DFT results

Crystal  Space group  Case  Functional  Remark  Result
ordered Ge0.5Si0.5S2  #82  Zn interstitial  DFT (r2SCAN)  with the framework broken  binding energy E_b of one inserted Zn atom -0.91 eV
alpha-NbO2  #88  Zn interstitial  DFT (r2SCAN)  with the framework broken  binding energy E_b of one inserted Zn atom -2.55 eV
Sr3YB3O9  #148  Zn interstitial  DFT (r2SCAN)  -  binding energy E_b of one inserted Zn atom -3.86 eV; voltage on addition of one Zn atom -1.93 V; change in cell volume induced by one extra zinc atom 23.9 Å^3; ΔM_tot of the cell on adding one Zn atom 0.00 Bohr magnetons